{"formula": "Cl₆Cu₂Sn", "case": "sheet", "xc": "PBEsol", "ionization energy [eV]": 6.0}
{"formula": "CuOSSc (11-20) surface", "sg": "R-3m, No. 166", "case": "3.6 Å slab", "xc": "r²SCAN+rVV10", "ionization energy [eV]": 5.0}
{"formula": "BaSI", "sg": "C2/m", "case": "(010) surface, 6.4 Å film", "xc": "PBEsol", "ionization energy [eV]": 4.5}
{"formula": "Cd₂CuInSe₄ (010) surface", "sg": "Cm, No. 8", "case": "8.4 Å slab", "xc": "PBEsol", "ionization energy [eV]": 5.1}